Simulation summary

Cr4In in #87
functional: PBEsol+DMFT
remark: not the ground state
highest long-lived on-site d-electron moment in the paramagnetic (PM) phase: 0.277 μ_B
largest instantaneous d-shell moment m_inst: 2.019 μ_B
QP mass enhancement: 1.361

CrAs2 in #194
functional: PBEsol+DMFT
highest long-lived on-site d-electron moment in the paramagnetic (PM) phase: 0.198 μ_B
largest instantaneous d-shell moment m_inst: 2.018 μ_B
QP mass enhancement: 1.367

LuScMn2Ru2Si2Ge2 in P2, 2 + 2 superlattice
functional: PBEsol+DMFT
highest long-lived on-site d-electron moment in the paramagnetic (PM) phase: 2.758 μ_B
largest instantaneous d-shell moment m_inst: 3.093 μ_B

B11 TiAg
functional: PBEsol+DMFT
highest long-lived on-site d-electron moment in the paramagnetic (PM) phase: 0.094 μ_B
largest instantaneous d-shell moment m_inst: 1.674 μ_B
QP mass enhancement: 1.134

Ti2Co3Ir3 in #166, 2/2 SL
functional: PBEsol+DMFT
highest long-lived on-site d-electron moment in the paramagnetic (PM) phase: 0.566 μ_B
largest instantaneous d-shell moment m_inst: 1.588 μ_B
QP mass enhancement: 1.688

LiBaCaCuO4 in #47, 1/1 SL
functional: PBEsol+DMFT
highest long-lived on-site d-electron moment in the paramagnetic (PM) phase: 0.000 μ_B
largest instantaneous d-shell moment m_inst: 0.802 μ_B

CrMoAs4 in #187, 1/1 SL
functional: PBEsol+DMFT
highest long-lived on-site d-electron moment in the paramagnetic (PM) phase: 0.266 μ_B
largest instantaneous d-shell moment m_inst: 2.060 μ_B
QP mass enhancement: 1.176

HfPtNi4 in #216
functional: PBEsol+DMFT
highest long-lived on-site d-electron moment in the paramagnetic (PM) phase: 0.134 μ_B
largest instantaneous d-shell moment m_inst: 1.024 μ_B
QP mass enhancement: 1.521

NiIr2Si2 in #164
functional: PBEsol+DMFT
highest long-lived on-site d-electron moment in the paramagnetic (PM) phase: 0.094 μ_B
largest instantaneous d-shell moment m_inst: 0.984 μ_B
QP mass enhancement: 1.111

NbS2 in R-3m
functional: PBEsol+DMFT
highest long-lived on-site d-electron moment in the paramagnetic (PM) phase: 0.175 μ_B
largest instantaneous d-shell moment m_inst: 1.675 μ_B
QP mass enhancement: 1.114

TiNiIn in P63/mmc
functional: PBEsol+DMFT
highest long-lived on-site d-electron moment in the paramagnetic (PM) phase: 0.249 μ_B
largest instantaneous d-shell moment m_inst: 1.657 μ_B
QP mass enhancement: 1.275

Ta3Nb3Zn2 in #155, 1/1 SL
functional: PBEsol+DMFT
highest long-lived on-site d-electron moment in the paramagnetic (PM) phase: 0.191 μ_B
largest instantaneous d-shell moment m_inst: 1.750 μ_B
QP mass enhancement: 1.085